We ran DFT (r2SCAN) on ordered RhGe<sub>0.75</sub>Si<sub>0.25</sub> [#6] and found that its Si-site V<sub>zz</sub> is -3.31 ×10²¹ V/m² and its quadrupole asymmetry parameter for silicon is 0.21.
We ran DFT (r2SCAN) on Y<sub>3</sub>Ru<sub>2</sub>Ga<sub>4</sub> [#12] and found that its Ru-site V<sub>zz</sub> is 3.98 ×10²¹ V/m², its quadrupole asymmetry parameter for ruthenium is 0.71, its magnitude of e²qQ/h at the Ru site is 44.2 MHz and its highest zero-field quadrupole resonance frequency of the Ru nuclei is 12.3 MHz.
We ran DFT (r2SCAN) on K<sub>2</sub>BaZn<sub>3</sub>F<sub>12</sub> [#166] and found that its K-site V<sub>zz</sub> is -0.89 ×10²¹ V/m², its quadrupole asymmetry parameter for potassium is 0.00, its magnitude of e²qQ/h at the K site is 1.30 MHz, its highest zero-field quadrupole resonance frequency of the K nuclei is 0.652 MHz, its Ba-site V<sub>zz</sub> is 6.19 ×10²¹ V/m² and its quadrupole asymmetry parameter for barium is 0.00.
We ran DFT (r2SCAN) on CdVO<sub>3</sub>Cl [#62] and found that its Cl-site V<sub>zz</sub> is -8.18 ×10²¹ V/m², its quadrupole asymmetry parameter for chlorine is 0.80, its magnitude of e²qQ/h at the Cl site is 16.2 MHz and its highest zero-field quadrupole resonance frequency of the Cl nuclei is 8.90 MHz.